Crystal & Space group & Functional & Energy of formation [eV/atom] & experiment \\
\hline
Nb$_{3}$Rh & Pm-3n & r2SCAN & -0.32 & - \\
TiNbB3 & Cmcm & r2SCAN & -0.99 & - \\
Fe$_{4}$Co$_{8}$GaSi$_{3}$ & Pm-3m & r2SCAN & -0.39 & - \\
SrPd$_{2}$In & P6$_{3}$/mmc & r2SCAN & -0.70 & - \\
chalcopyrite zinc tin diphosphide & I-42d & r2SCAN & -0.28 & formation enthalpy -86.6 kJ/mol \\
corundum-type indium sesquioxide & R-3c & HSE06 & -1.61 & formation enthalpy -925.92 kJ/mol (α, 298 K) \\
dicesium disulfide & Immm & r2SCAN & -1.13 & - \\
Cr$_{3}$Rh$_{3}$S$_{8}$ & P-1 & r2SCAN & -0.78 & - \\